DFT results

[HISS] Ca2MgPt2, (100) film, about 9 Å thick, with Cd for the outermost Ca (remark: doubtful): DOS near E_F (about ±0.2 eV) = 0.284 states/eV per atom
[SOGGA] Al₂Co₂Ti (space group I4mm), (100) surface plane, 11.2 Å film: DOS near E_F (about ±0.2 eV) = 0.914 states/eV per atom, spin polarization near E_F = -7.31 %, maximum site-projected spin moment = 1.452 Bohr magnetons
[r2SCAN] AlB2-type ScB2 (space group P6/mmm), (10-11) surface, 17.1 Å film: DOS near E_F (about ±0.2 eV) = 0.286 states/eV per atom
[r2SCAN+SOC] IrV₅ (space group Cmmm): DOS near E_F (about ±0.2 eV) = 0.729 states/eV per atom
[PBEsol] Fe₅NiPd₂Pt₂ (space group P4mm), (110) surface plane, 7.5 Å film: DOS near E_F (about ±0.2 eV) = 1.001 states/eV per atom, spin polarization near E_F = -61.28 %, maximum site-projected spin moment = 3.171 Bohr magnetons
[HSE06] MoTa (space group C2/m): DOS near E_F (about ±0.2 eV) = 0.538 states/eV per atom
[r2SCAN] BaP₂Pd₈ (space group C2/m), (001) surface plane, 22.5 Å film: DOS near E_F (about ±0.2 eV) = 0.358 states/eV per atom
[BLYP] RuV₈ (space group I4/mmm), (101) surface plane, 8.4 Å film: DOS near E_F (about ±0.2 eV) = 1.263 states/eV per atom
[r2SCAN] WIr2Al (space group P4/mmm), (110) surface, 6.0 Å film: DOS near E_F (about ±0.2 eV) = 0.707 states/eV per atom
[r2SCAN] HfTiN (space group P3m1): DOS near E_F (about ±0.2 eV) = 0.835 states/eV per atom, mean Fermi speed = 2.629 10⁵ m/s
[r2SCAN+rVV10] CrV₁₁ (space group Cmmm), (010) surface plane, 6.3 Å film: DOS near E_F (about ±0.2 eV) = 1.453 states/eV per atom
[vdW-DF-cx] Al₃BN₂P₂ (space group P3m1): DOS near E_F (about ±0.2 eV) = 0.051 states/eV per atom